1. LaY2Cu2Ga2 in R-3m: r2SCAN meta-GGA La 5d projected DOS at the Fermi level (states/eV per La atom) 0.30, La 4f projected DOS at the Fermi level (states/eV per La atom) 0.066, Y 4d projected DOS at the Fermi level (states/eV per Y atom) 0.67, Cu 3d projected DOS at the Fermi level (states/eV per Cu atom) 0.070, Ga 4s projected DOS at the Fermi level (states/eV per Ga atom) 0.023, Ga 4p projected DOS at the Fermi level (states/eV per Ga atom) 0.30